At the r²SCAN+U with the gap of HSE06, with independent particles level, Cu5 O10 Ta3 (C2/m) shows a film's extinction coefficient k at 193 nm of 1.35 and a film's refractive index n at 193 nm of 1.93.

According to r²SCAN with the gap of HSE06, with independent particles, Al2 Ge2 S7 (Pmn2₁) has a film's extinction coefficient k at 193 nm of 1.07 and a film's refractive index n at 193 nm of 2.80.

At the r²SCAN with the gap of HSE06, with independent particles level, As2 Cl2 Zn1 (R3̄m) shows a film's extinction coefficient k at 193 nm of 1.41 and a film's refractive index n at 193 nm of 2.12.

At the r²SCAN with the gap of HSE06, with independent particles level, A-lanthanum oxide shows a film's extinction coefficient k at 193 nm of 0.48 and a film's refractive index n at 193 nm of 2.79.

According to r²SCAN, with independent particles, KMo3S3 (P63/m) has a film's extinction coefficient k at 193 nm of 2.00 and a film's refractive index n at 193 nm of 1.71.

According to r²SCAN+rVV10, with independent particles, Bi4 In4 Sn1 (I4/m) has a film's extinction coefficient k at 193 nm of 1.95 and a film's refractive index n at 193 nm of 0.31.

According to r²SCAN+rVV10, with independent particles, Bi1 In1 Pt2 (P6̄m2) has a film's extinction coefficient k at 193 nm of 1.89 and a film's refractive index n at 193 nm of 1.31.

At the r²SCAN with the gap of HSE06, with independent particles level, dysprosium titanate (P2₁) shows a film's extinction coefficient k at 193 nm of 1.24 and a film's refractive index n at 193 nm of 2.38.

According to r²SCAN with the gap of HSE06, with independent particles, Al1 Cl2 Te2 Y1 (P2/c) has a film's extinction coefficient k at 193 nm of 1.76 and a film's refractive index n at 193 nm of 2.34.

At the r²SCAN, with independent particles level, Al1 Mg1 Pt6 (Fm3̄m) shows a film's extinction coefficient k at 193 nm of 1.69 and a film's refractive index n at 193 nm of 1.62.

According to r²SCAN+U with the gap of HSE06, with independent particles, Mg2CrNb2O8 (P21/c) has a film's extinction coefficient k at 193 nm of 1.14 and a film's refractive index n at 193 nm of 2.57.

According to r²SCAN+rVV10 with the gap of HSE06, with independent particles, Li2 N1 O15 Sb8 Sc1 Zr1 (C2) has a film's extinction coefficient k at 193 nm of 1.18 and a film's refractive index n at 193 nm of 2.18.

At the r²SCAN with the gap of HSE06, with independent particles level, Bi2 F4 O1 (R3̄m) shows a film's extinction coefficient k at 193 nm of 0.73 and a film's refractive index n at 193 nm of 2.35.

According to r²SCAN, with independent particles, B4 La1 Ru1 (Pbam) has a film's extinction coefficient k at 193 nm of 1.82, a film's refractive index n at 193 nm of 2.01 and a thickness for an optical density of 3 at 193 nm of 58 nm.

At the r²SCAN with the gap of HSE06, with independent particles level, Al7 Ga3 Se15 (Cc) shows a film's extinction coefficient k at 193 nm of 2.02 and a film's refractive index n at 193 nm of 2.75.

At the r²SCAN, with independent particles level, Dy1 H6 Mg1 Ni4 (F4̄3m) shows a film's extinction coefficient k at 193 nm of 1.36 and a film's refractive index n at 193 nm of 1.77.